Simulation summary

amorphous WO3 with 4.1 OH per nm² (a model of tungsten's native oxide), carrying the product of O-H* + RuCp2 → O-Ru(C5H5)* + CpH, reaction Ru(C5H5)* + H2 → RuH* + CpH, 1.46 nm² cell
functional: HSE06-D3(BJ)//r2SCAN+rVV10
remark: not checked against measurements; its electronic state is in doubt; one patch of a glass that a learned potential made; the precursor's own reaction is doubtful
activation barrier (from the adsorbed state): 1.19 eV
transition-state energy (relative to the separated reactants): 1.08 eV
reaction energy (from the separated reactants to the adsorbed products): 0.10 eV
reaction energy (from the separated reactants to the separated products): 3.40 eV
desorption energy of the gaseous product: 3.29 eV

TiN(100) (clean surface), reaction C2H3O2* + H2 → AcOH + H* at a full inhibitor layer of acetic acid (bound by AcOH → C2H3O2* + ½ H2; 5.6 per nm²), 1.78 nm² supercell, gas pressure 10 Pa
functional: transition-state theory on r2SCAN+rVV10
remark: this method missed its lab check on layers' densities and losses; a lower path may exist; the saddle may be that of another motion; the top comes before the co-reactant splits
Arrhenius activation energy of the reaction from the adsorbed state (250 °C): 1.23 eV
log10 of the prefactor of the reaction from the adsorbed state in s⁻¹ (250 °C): 11.9
log10 of the rate constant of the reaction from the adsorbed state in s⁻¹ (250 °C): 0.0
log10 of the reverse rate constant in s⁻¹ (250 °C): 12.7
log10 of the reaction probability per collision (250 °C): -25.7

amorphous SiO2 with 4.1 Si-CH3 per nm², (1-ethyl-1,4-cyclohexadiene)(ethylbenzene)ruthenium adsorbed, 1.45 nm² cell, gas at 10 Pa
functional: transition-state theory on rev-vdW-DF2//r2SCAN+rVV10
remark: not checked against measurements; one patch of a glass that a learned potential made; the slab may have a lower form
log10 of the equilibrium fractional coverage by the intact molecule, ignoring reactions (250 °C): -8.9

a-HfO2 with 6.7 F/nm², MoCl5 adsorbed on a full inhibitor layer of butanethiol (bound by BuSH + F* → C4H9S* + HF; 4.2 per nm²), less one molecule per cell,, 1.19 nm² supercell
functional: transition-state theory on optB88-vdW//r2SCAN+rVV10
remark: not checked against measurements; one patch of a glass that a learned potential made; the slab has a lower form; with estimated vibrations
Arrhenius activation energy of molecular desorption (400 °C): 1.11 eV
log10 of the rate constant of molecular desorption in s⁻¹ (250 °C): 7.8
log10 of the rate constant of molecular desorption in s⁻¹ (400 °C): 10.3
log10 of the rate constant of molecular desorption in s⁻¹ (550 °C): 11.8

Ru(0001) surface covered by a quarter monolayer of oxygen on hcp sites in a (2×2) pattern, reaction HfCl4 → HfCl3* + Cl* at a full inhibitor layer of butanethiol (bound by BuSH → C4H9S* + ½ H2; 5.7 per nm²), 1.76 nm² supercell, gas pressure 10 Pa
functional: transition-state theory on optB88-vdW//r2SCAN+rVV10
remark: not checked against measurements; the inhibitors move aside, over an unknown barrier; the top may be a constrained point on the way into the layer; with estimated vibrations
log10 of the rate constant of the reaction from the adsorbed state in s⁻¹ (250 °C): -13.8

clean Cu(111) surface, reaction [C4H11O3Si]H* + HfCp(NMe2)3 → [C4H11O3Si]Hf(C5H5)(NMe2)2* + HNMe2 (HfCp(NMe2)3 = (cyclopentadienyl)tris(dimethylamido)hafnium) at a full inhibitor layer of butyltrihydroxysilane (bound by Si(nBu)(OH)3 → SiC4H11O3* + ½ H2; 5.4 per nm²), less one molecule per cell,, 1.48 nm² supercell
functional: optB88-vdW//r2SCAN+rVV10
remark: not checked against measurements; from a constrained structure, not a true saddle; the reference layer relaxed to a lower form
transition-state energy (relative to the separated reactants): 1.94 eV
activation barrier (from the adsorbed state): 2.71 eV

bare Pt(111), H2O adsorbed on a full inhibitor layer of bis(dimethylamino)dimethylsilane (bound by SiMe2(NMe2)2 → SiC6H17N2* + ½ H2; 1.2 per nm²), 1.67 nm² cell
functional: rev-vdW-DF2//r2SCAN+rVV10
remark: r2SCAN+rVV10 missed its lab check on layers' densities and losses
molecular adsorption energy (negative if bound): -0.46 eV

clean W(110) surface, reaction LaCp3 → C15H14La* + H* (by C-H scission; LaCp3 = tris(cyclopentadienyl)lanthanum) at a full inhibitor layer of butanethiol (bound by BuSH → C4H9S* + ½ H2; 6.1 per nm²), less one molecule per cell,, 1.48 nm² supercell, gas pressure 10 Pa
functional: transition-state theory on r2SCAN+rVV10
remark: not checked against measurements; from a constrained structure, not a true saddle; the inhibitors move aside, over an unknown barrier; the reference layer relaxed to a lower form; the top may be a constrained point on the way into the layer; with estimated vibrations
Arrhenius activation energy of the reaction from the adsorbed state (250 °C): 3.75 eV
log10 of the prefactor of the reaction from the adsorbed state in s⁻¹ (250 °C): 11.0
log10 of the rate constant of the reaction from the adsorbed state in s⁻¹ (250 °C): -25.1
log10 of the reaction probability per collision (250 °C): -36.1

clean Co(0001) surface, reaction Ru(EtCp)2 → C14H17Ru* + H* (by C-H scission; Ru(EtCp)2 = bis(ethylcyclopentadienyl)ruthenium) at a full inhibitor layer of bis(dimethylamino)dimethylsilane (bound by SiMe2(NMe2)2 → SiC6H17N2* + ½ H2; 0.7 per nm²), 1.47 nm² supercell
functional: r2SCAN+rVV10
remark: not checked against measurements; the inhibitors move aside, over an unknown barrier
activation barrier (from the adsorbed state): 0.33 eV

amorphous Si3N4 with 4.3 NH2 and 4.3 NH per nm², reaction [C8H18O3P]* + Mo(CO)6 → [C8H18O3P]Mo(CO)5* + CO at a full inhibitor layer of octylphosphonic acid (bound by OctPO3H2 + NH2* → PC8H18O3* + NH3; 4.3 per nm²), less one molecule per cell,, 1.16 nm² cell, gas at 10 Pa
functional: transition-state theory on rev-vdW-DF2//r2SCAN+rVV10
remark: not checked against measurements; its edge-sharing tetrahedra may be unusually reactive; one patch of a glass that a learned potential made; the reference layer relaxed to a lower form; the slab has a lower form; with estimated vibrations
log10 of the net rate per site in s⁻¹, ignoring competing reactions (150 °C): -20.9
log10 of the net rate per site in s⁻¹, ignoring competing reactions (250 °C): -17.0
log10 of the net rate per site in s⁻¹, ignoring competing reactions (350 °C): -14.3

hydroxylated hexagonal La2O3(0001), with 10.0 OH per nm², reaction MoO2Cl2 → MoO2Cl* + Cl* at a full inhibitor layer of butanethiol (bound by BuSH + OH* → C4H9S* + H2O; 5.8 per nm²), 1.20 nm² cell, gas at 10 Pa
functional: transition-state theory on rev-vdW-DF2//r2SCAN+rVV10
remark: not checked against measurements; from a constrained structure, not a true saddle; the slab has a lower form; the surface has many forms, and lower ones may exist; with estimated vibrations
log10 of the rate constant of the reaction from the adsorbed state in s⁻¹ (400 °C): -1.0

amorphous Al2O3 surface bearing 7.2 OH groups per nm², reaction O-H* + MoO2(acac)2 → O-MoO2(acac)* + Hacac (MoO2(acac)2 = bis(acetylacetonato)dioxomolybdenum) at a full inhibitor layer of acetic acid (bound by AcOH + OH* → C2H3O2* + H2O; 5.4 per nm²), 1.11 nm² supercell
functional: rev-vdW-DF2//r2SCAN+rVV10
remark: not checked against measurements; one patch of a glass that a learned potential made; the inhibitors move aside, over an unknown barrier; the reference layer relaxed to a lower form; the slab has a lower form
transition-state energy (relative to the separated reactants): 1.95 eV
reaction energy (from the separated reactants to the adsorbed products): 1.19 eV
reaction energy (from the separated reactants to the separated products): 0.64 eV

Si(100)-(2×1), with one H on each dimer atom, carrying the product of Si-H* + Ru(tmm)(CO)3 → Si-Ru(CO)3(tmm·H)*, H2 adsorbed, 1.18 nm² supercell
functional: transition-state theory on HSE06-D3(BJ)//r2SCAN+rVV10
remark: not checked against measurements; the precursor's own reaction is doubtful
log10 of the rate constant of molecular desorption in s⁻¹ (150 °C): 12.3
log10 of the rate constant of molecular desorption in s⁻¹ (250 °C): 12.2
log10 of the rate constant of molecular desorption in s⁻¹ (350 °C): 12.1
log10 of the rate constant of molecular desorption in s⁻¹ (450 °C): 12.0

model of the native oxide film on cobalt, wurtzite CoO(0001) with bridging OH at a surface density of 5.7 nm⁻², reaction Ru(tmm)(CO)3 → C7H5O3Ru* + H* (by C-H scission, and then H2O leaves to the gas; Ru(tmm)(CO)3 = tricarbonyl(trimethylenemethane)ruthenium) at a full inhibitor layer of butylphosphonic acid (bound by BuPO3H2 → PC4H10O3* + H*; 2.8 per nm²), 1.40 nm² supercell, gas pressure 10 Pa
functional: transition-state theory on r2SCAN+rVV10
remark: not checked against measurements; from a constrained structure, not a true saddle; the highest top is that of the by-product's leaving; with estimated vibrations
log10 of the net rate per site in s⁻¹, ignoring competing reactions (150 °C): -32.7
log10 of the net rate per site in s⁻¹, ignoring competing reactions (250 °C): -26.6
log10 of the net rate per site in s⁻¹, ignoring competing reactions (350 °C): -22.4

AlN(0001), with NH2 on three in four of the top Al atoms and NH3 on the rest, carrying the product of RuCpEt(CO)2 → Ru(C5H5)Et(CO)* + CO, H2 adsorbed, 1.00 nm² supercell, gas pressure 10 Pa
functional: transition-state theory on optB88-vdW//r2SCAN+rVV10
remark: not checked against measurements; the polar slab has an unscreened field; the precursor's own reaction is doubtful
log10 of the equilibrium fractional coverage by the intact molecule, ignoring reactions (250 °C): -6.7